First-principles data

## Ta₄VC₅ (space group Immm)
PET-OMat-S (machine-learned potential) results
compression modulus: 306 GPa

## Sn₃GeS₆Se₂ (space group C2/m)
PBE results
excess enthalpy over a mechanical mixture of R3̄m Sn₂S₃Se and R3̄m Ge₂S₃Se: 7.095 meV/atom

## cubic Laves phase CaIr₂, neutral B in an interstitial position, 24-atom supercell
PBEsol results
average DOS within approximately ±0.4 eV of the Fermi level: 0.739 states/eV per atom

## In₂TeS(100) (space group Pmn2₁), 4.2 Å thick film
HSE06 results
EA: 4.09 eV